Calculated properties

Compound & System & Functional & Remark & Result \\
\hline
decomposition step of surface-bound cyclic CH2CH2CH2CH2CH2CH to cyclic CH2CH2CH2CH2CHCH plus adsorbed H on Mo(321) & - & harmonic transition-state theory on r2SCAN+rVV10//rev-vdW-DF2 & the same calculation in rev-vdW-DF2 missed its lab check on barriers & log10(kf/s⁻¹) at 200 °C 12.5; log10(kf/s⁻¹) at 300 °C 12.6; log10(kf/s⁻¹) at 400 °C 12.7; log10 of the reverse reaction rate per site in s⁻¹ at unit coverages and 300 °C 5.8 \\
CH3CH* → CH3C* + H* on Ir(211) & - & harmonic transition-state theory on RPBE//rev-vdW-DF2 & - & log10(kf/s⁻¹) at 200 °C 10.3; log10(kf/s⁻¹) at 300 °C 10.8; log10(kf/s⁻¹) at 400 °C 11.2; log10 of the reverse reaction rate per site in s⁻¹ at unit coverages and 300 °C 6.4 \\
CH3CHCH* → CH3CCH* + H* on Rh(211) & - & harmonic transition-state theory on RPBE//rev-vdW-DF2 & - & log10(kf/s⁻¹) at 200 °C 6.9; log10(kf/s⁻¹) at 300 °C 7.9; log10(kf/s⁻¹) at 400 °C 8.7; log10 of the reverse reaction rate per site in s⁻¹ at unit coverages and 300 °C 6.9 \\
the reaction Ru(dmbd)(CO)3* → Ru(CH3C(CH)C(CH2)CH3)(CO)3* + H* on Ru(0001) precovered with 7.5 H per nm² & 1.59 nm² cell, dmbd: 2,3-dimethylbutadiene & harmonic transition-state theory on r2SCAN+rVV10//rev-vdW-DF2 & the same calculation in rev-vdW-DF2 missed its lab check on clean surfaces' barriers; a ligand is bound by another atom than usual; DFT didn't follow the whole path; may be too fast, as any rise to the separated fragments isn't counted & log10(kf/s⁻¹) at 200 °C 11.4; log10(kf/s⁻¹) at 300 °C 11.8; log10(kf/s⁻¹) at 400 °C 12.1 \\